alpha-Al₂O₃ (space group No. 167), substitutional Ir on the Al site, charge -2, spin 1, about C3 symmetry, nucleus: Ir with 6 O at 2.13 to 2.32 Å, part of the defect and with the most spin / r2SCAN on HSE06 geometries (remark: transition-metal guests' couplings missed their lab check; this charge is never the stable one; the orbital term is left out, and may be large; the isotropic part lacks core polarization; in a test radical the isotropic part was over 25% off the all-electron value) / axial ¹⁹³Ir hyperfine coupling b (A∥ = a + 2b) -2.29 MHz